DFT results

DFT (r2SCAN) predicts that La2O3-type U2N3 has a wavelength of the dip in R(λ) of 660 nm and a R at the reflectance dip of 26 %. DFT (r2SCAN) gives copper manganese selenide (Cu3MnSe4) (P-43m) a wavelength of the dip in R(λ) of 680 nm and a R at the reflectance dip of 16 %. DFT (r2SCAN) gives CrB-type YSi (Cmcm) a wavelength of the dip in R(λ) of 710 nm and a R at the reflectance dip of 40 %. DFT (r2SCAN) predicts that In2Ag2PdNiZr2 (P-4m2) has a wavelength of the dip in R(λ) of 420 nm and a R at the reflectance dip of 41 %. DFT (r2SCAN) gives ScMgNiIr (F-43m) a wavelength of the dip in R(λ) of 430 nm and a R at the reflectance dip of 35 %. DFT (r2SCAN) gives intermetallic Nb5In (Cmmm) a wavelength of the dip in R(λ) of 440 nm and a R at the reflectance dip of 52 %. DFT (r2SCAN) predicts that barium strontium gallium silicide (BaSrGa2Si2) (P63/mmc) has a wavelength of the dip in R(λ) of 660 nm and a R at the reflectance dip of 33 %. DFT (r2SCAN) gives magnesium zirconium titanium carbide (MgZr2TiC) (P4/mmm) a wavelength of the dip in R(λ) of 460 nm and a R at the reflectance dip of 45 %.